First-principles data

We ran DFT-r2SCAN on Ga2NiPtTi2 [P-6m2] and found that its relative change in magnetic moment per unit volumetric strain, (dM/M)/(dV/V) is 2.26 and its incompressibility K is 157 GPa.
When Ni12SiSn3 [P4/mmm] is calculated with DFT-r2SCAN, the relative change in magnetic moment per unit volumetric strain, (dM/M)/(dV/V) is 2.28 and the incompressibility K is 196 GPa.
When HfZr2Ti [I-4m2] is calculated with DFT-r2SCAN, the relative change in magnetic moment per unit volumetric strain, (dM/M)/(dV/V) is 9.42 and the incompressibility K is 91.0 GPa.
We ran DFT-r2SCAN on Al4CrHf [Pmma] and found that its relative change in magnetic moment per unit volumetric strain, (dM/M)/(dV/V) is 2.29 and its incompressibility K is 103 GPa.
We ran DFT-r2SCAN on Co2Ni13 [P-1] and found that its relative change in magnetic moment per unit volumetric strain, (dM/M)/(dV/V) is 0.64 and its incompressibility K is 220 GPa.
When MnPdSi [Pnma] is calculated with DFT-r2SCAN, the relative change in magnetic moment per unit volumetric strain, (dM/M)/(dV/V) is 0.86 and the incompressibility K is 135 GPa.
We ran r2SCAN+U on NiO5Te2 [Pnma] and found that its relative change in magnetic moment per unit volumetric strain, (dM/M)/(dV/V) is -0.03 and its incompressibility K is 56.4 GPa.
We ran DFT-r2SCAN on CuIn2Sc3 [P4/mmm] and found that its relative change in magnetic moment per unit volumetric strain, (dM/M)/(dV/V) is 0.59 and its incompressibility K is 78.8 GPa.